Crystal  Space group  System  Functional  Remark  Result
β-Si3N4  P63/m, no. 176  platinum interstitial, spin-polarized, total moment 1 μB at charge state -1 and 0 μB at charge state -2  DFT (r2SCAN)  one charge is never the lowest (negative U); such energies were too low in their lab check  vertical luminescence energy for conduction-band electron capture, initial defect charge -1 0.84 eV; vertical photoionisation energy for electron release from charge state -2 2.55 eV; vertical PL energy, valence band hole captured by the defect at q = -2 2.44 eV; vertical photoionization energy for hole emission from charge state -1 4.14 eV
monoclinic HfO2  P21/c  interstitial F, net spin 1 μB at charge 0 and 0 μB at charge -1, in a metastable form at charge -1  DD-r2SCAN  such values missed their lab check  vertical luminescence energy for conduction-band electron capture, initial defect charge 0 2.46 eV; vertical photoionisation energy for electron release from charge state -1 5.99 eV
4H-SiC  -  copper-on-silicon substitution, at the h site of Si, total magnetic moment 3 μ_B for q = 0 and 2 μ_B for q = -1  DFT (r2SCAN)  such energies were too low in their lab check  vertical luminescence energy for conduction-band electron capture, initial defect charge 0 1.39 eV; vertical photoionisation energy for electron release from charge state -1 1.88 eV; vertical PL energy, valence band hole captured by the defect at q = -1 0.73 eV; vertical photoionization energy for hole emission from charge state 0 1.22 eV
monoclinic ZrO2  P21/c, no. 14  zirconium vacancy, spin-polarized, total moment 1 μB at charge state -3 and 0 μB at charge state -4  DFT (r2SCAN)  one charge is never the lowest (negative U); such energies were too low in their lab check  vertical luminescence energy for conduction-band electron capture, initial defect charge -3 1.61 eV
α-quartz SiO2  P3221  Mg on Si's site next to Sn on Si's site, net spin 0 μB at charge 0 and 1 μB at charge -1  HISS  it has rearranged away from the named sites; a lower electronic state was found; such values missed their lab check  vertical luminescence energy for conduction-band electron capture, initial defect charge 0 0.79 eV; vertical photoionization energy for hole emission from charge state 0 8.19 eV
GaN  -  manganese-on-gallium substitution, spin-polarized, total moment 2 μB at charge state +2 and 3 μB at charge state +1  HISS  such values missed their lab check  vertical luminescence energy for conduction-band electron capture, initial defect charge +2 2.80 eV; vertical photoionization energy for hole emission from charge state +2 1.26 eV
alpha-Al2O3  R-3c  vacancy of Al, net spin 2 μB at charge +1 and 3 μB at charge 0, in a metastable form at charge +1  HISS  may be a broken-symmetry spin state; the spin is unsure; such values missed their lab check  vertical luminescence energy for conduction-band electron capture, initial defect charge +1 6.43 eV; vertical photoionization energy for hole emission from charge state +1 3.02 eV
HfZrO4  Pc  Pt on Hf's site, net spin 1 μB at charge -3 and 0 μB at charge -4  hybrid DFT (HSE06)  it has rearranged away from the named sites; one charge is never the lowest (negative U); such energies were too low in their lab check  vertical luminescence energy for conduction-band electron capture, initial defect charge -3 0.37 eV; vertical photoionisation energy for electron release from charge state -4 3.38 eV
Ge  -  substitutional mercury, spin-polarized, total moment 2 μB at charge state 0 and 1 μB at charge state -1  hybrid DFT (HSE06)  the spin is unsure; less sure for a partly filled level; depends on the cell's size; such energies were too low in their lab check  vertical luminescence energy for conduction-band electron capture, initial defect charge 0 0.58 eV; vertical photoionisation energy for electron release from charge state -1 0.66 eV; vertical PL energy, valence band hole captured by the defect at q = -1 0.13 eV; vertical photoionization energy for hole emission from charge state 0 0.21 eV
Si  -  substitutional zinc, spin-polarized, total moment 2 μB at charge state 0 and 1 μB at charge state -1  HISS  the spin is unsure; such values missed their lab check  vertical luminescence energy for conduction-band electron capture, initial defect charge 0 0.79 eV; vertical photoionisation energy for electron release from charge state -1 1.14 eV; vertical PL energy, valence band hole captured by the defect at q = -1 0.28 eV; vertical photoionization energy for hole emission from charge state 0 0.63 eV
zinc-blende AlAs  F-43m  Co on Al's site, net spin 2 μB at charge 0 and 3 μB at charge -1  DD-r2SCAN  such values missed their lab check  vertical luminescence energy for conduction-band electron capture, initial defect charge 0 1.85 eV; vertical photoionisation energy for electron release from charge state -1 2.10 eV; vertical PL energy, valence band hole captured by the defect at q = -1 0.25 eV; vertical photoionization energy for hole emission from charge state 0 0.50 eV
monoclinic Ga2O3  -  nitrogen interstitial, M_tot = 0 μ_B at q = +3, M_tot = 1 μ_B at q = +2, metastable state at q = +3  hybrid DFT (HSE06)  the same atoms are lower as another defect; such energies were too low in their lab check  vertical luminescence energy for conduction-band electron capture, initial defect charge +3 1.31 eV